Calculated properties

monoclinic Na5EuTaAs4 (space group Cc, #9)
functional: r²SCAN+rVV10
volume per atom: 26.0 Å3/atom

monoclinic K2CdUTe4 (space group P2/m, #10)
functional: r²SCAN+rVV10
volume per atom: 34.9 Å3/atom

Ir2TiGa (space group I4/mmm)
functional: r2SCAN
volume per atom: 14.3 Å3/atom

monoclinic PbPtO4 (space group C2/m, #12)
functional: r²SCAN+rVV10
volume per atom: 12.4 Å3/atom